DFT results

We ran r2SCAN meta-GGA on Hf3OZr6 (Cmc21, #36) and found that its theoretical density is 8.66 g cm⁻³, its formation energy ΔEcp relative to the most competing phases is 27 meV per atom, its cohesion energy is 6.20 eV per atom and its DOS(EF) is 0.54 per eV per atom.